Calculated properties

| compound | space group | case | theory | result |
|---|---|---|---|---|
| Co₄Au₅In | P4/mmm, No. 123 | - | MACE-MPA-0 (machine-learned potential) | formation energy 0.3 eV/atom |
| Na₃CaYS₄ | P-43m, No. 215 | lattice fixed to that of Na₃CaYSe₄ | DFT (r2SCAN) | theoretical smallest direct gap 3.331 eV |
| silver aluminum selenide | P-4m2, No. 115 | ε_biax = +3% in the (001) plane | TASK | median energy of the optical transitions 7.139 eV |
| Sr₂ZnAsSb | Cmc2₁, No. 36 | - | hybrid DFT (HSE06) | theoretical smallest direct gap 1.423 eV |
| Nb₃Hf₂Ta₃C₈ | P2/m, No. 10 | - | DFT (PBEsol) | formation energy -0.8 eV/atom |
| NiPd2Fe | P4/mmm | +2% biaxial strain in the (001) plane | MVS | density of states within about 0.2 eV of the Fermi level 0.600 states/eV per atom; mean Fermi velocity 3.505 10⁵ m/s; spin polarisation near the Fermi level -62.24 %; largest spin moment on one atom 3.433 μB |
| BaOsPtO6 | P-31c | - | MACE-MPA-0 (machine-learned potential) | elastic constant C44 28.99 GPa; Poisson's ratio (Hill average) 0.342; longitudinal speed of sound in a polycrystal 4.356 km/s; transverse speed of sound in a polycrystal 2.134 km/s; elastic Debye temperature 283.9 K |
| ZrRhGa | P6₃/mmc, No. 194 | - | hybrid DFT (HSE06) | lowest optical phonon at the zone centre (negative if imaginary) 92.50 cm⁻¹ |